Calculated properties

rhombohedral TiBi₂NiS₆ (#146), Ge dopant on a Bi site (site 2 of 2), 1 in 8
functional: r²SCAN
remark: not the ground state
total spin moment per cell: 9 Bohr magnetons
largest local spin magnetic moment μ_spin: 1.344 Bohr magnetons

cubic Co₂MgS₄ (#227)
functional: LDA
theoretical band-gap energy: 0.58 eV

wurtzite CuI, (101̄0)-oriented surface, 14.5 Å film
functional: SevenNet-0 (machine-learned potential)
E_surf: 0.11 J m-2

hexagonal MoP (#194)
functional: PBEsol
lattice constant a: 3.195 Å
c-axis length: 6.402 Å
crystallographic density Dx: 7.446 g/cm^3
⟨dNN⟩: 2.442 Å
minimum interatomic distance: 2.442 Å
measured: MoP (P-6m2): density 7.34 g/cm³